O1-CoO2 [P-3m1], element: Li / r2SCAN+U / average binding energy per Li atom in the voids 4.31 eV / mean lithium intercalation potential 4.31 V / relative volume change on filling with lithium 1.3 % / lithium atoms accommodated per host formula unit 1 / ΔE vs. competing phases (Li-filled host) -58 meV per atom